B2 FeTi, neutral Fe vacancy defect (Vac_Fe), simulation box of 32 atoms / PW91 / density of states within about 0.4 eV of the Fermi level: 0.413 states/eV per atom
Sc2Al (P63/mmc), (10-10) surface, 8.4 Å film / r²SCAN / mean distance to the nearest neighbour: 2.866 Å / distance between the film's outermost nuclei: 7.195 Å / shortest distance between two atoms: 2.732 Å
Mo4S5Te3 (Pm) / PBE+D3(BJ) (remark: doubtful: the gap is so narrow that the bands may be inverted) / electron effective mass: 0.66 electron masses
orthorhombic germanium(II) sulfide / rev-vdW-DF2 / formation energy: -0.39 eV per atom; vs measured: formation enthalpy = -69 kJ/mol (orthorhombic)
BiSbS3 (R3m), 2D sheet, 2-layer slab / PBE+D3(BJ) / cleavage energy: 0.36 J/m²
InAlS3 (R3c), (11-20) surface, 6.3 Å film / GGA-PBE (remark: doubtful: it includes the strain energy of another functional's geometry) / surface energy: 0.41 J/m²
In2TeSe, 2D sheet / LAK (remark: doubtful: it includes the strain energy of another functional's geometry) / formation energy: -0.58 eV per atom
Cd2SiGeAs4 (I-4) / r²SCAN / transverse speed of sound in a polycrystal: 2.492 km/s / elastic Debye temperature: 284.3 K
Pt3CoSi4 (Cm) / MS2 / calculated band gap: 0.00 eV
rutile tin(IV) oxide (100) surface (P4_2/mnm), d_slab = 7.1 Å / HSEsol / ionization energy: 9.14 eV; vs measured: SnO2 (P42/mnm): ionisation energy = 8.6 eV
FePd (iron palladium) (R-3m), (11-20) surface plane, d_slab = 6.8 Å / r²SCAN / magnetic moment: 1.76 μB per atom
WC (tungsten monocarbide), (11-20)-oriented slab, thickness ≈ 9 Å, P substituted for the outermost C / r²SCAN / density of states within about 0.2 eV of the Fermi level: 0.518 states/eV per atom